DFT-PBEsol run on monoclinic MgZr₂N in C2/m finished: volume = 17.6 Å³/atom
DFT-PBEsol run on monoclinic BaSrHf₃Se₈ in Cm, with the lattice vectors of BaSrHf₃S₈ finished: calculated band gap = 0.72 eV
CHGNet 0.3.0 (machine-learned potential) run on monoclinic YNbO₄ in P2/c finished: lowest optical phonon at the zone centre (negative if imaginary) = 119.8 cm⁻¹
PET-OMat-S (machine-learned potential) run on tetragonal SrLaNi₂N₂ in P4̄m2 finished: shear modulus (Hill average) = 40.02 GPa, Young's modulus (Hill average) = 106.1 GPa, elastic constant C11 = 210.4 GPa, elastic constant C12 = 58.99 GPa, elastic constant C13 = 61.54 GPa, elastic constant C33 = 142.4 GPa
DFT-PBEsol run on trigonal InGa₂PSb₂ in P3m1, under 6 GPa pressure finished: calculated band gap = 0.00 eV
DFT (r2SCAN) run on cubic La₃GaO in Pm3̄m finished: Poisson's ratio (Hill average) = 0.271, longitudinal speed of sound in a polycrystal = 4.335 km/s, transverse speed of sound in a polycrystal = 2.428 km/s, elastic Debye temperature = 274.9 K
hybrid DFT (HSE06) run on rhombohedral Ti₂GaC in R3m finished: volume = 13.5 Å³/atom
DFT (LDA) run on stannite-type Cu₂HgSiTe₄ finished: volume = 26.5 Å³/atom